DFT results

crystal, space group, case, functional, average volume per atom [Å³/atom]
Ba2LuTaO6, #123, -, DFT (PBEsol), 15
Pd2Cu2Ag3, #8, +1% biaxial strain in the (010) plane, PET-OMAD-S (machine-learned potential), 15
PuPt5, #160, -, PET-OMat-S (machine-learned potential), 18
Pt2NiAl3, #72, -, LAK, 17